Calculated properties

[HSE06-D3(BJ)//r2SCAN+rVV10] methylated a-SiO2 (SiOCH model) with 2.8 Si-CH3 and 1.4 OH per nm², tetrakis(dimethylamido)hafnium adsorbed on a full inhibitor layer of acetic acid (bound by AcOH + OH* → C2H3O2* + H2O; 0.7 per nm²), 1.45 nm² supercell (remark: not checked against measurements; one patch of a glass that a learned potential made; the slab may have a lower form): molecular adsorption energy (negative if bound) = -0.93 eV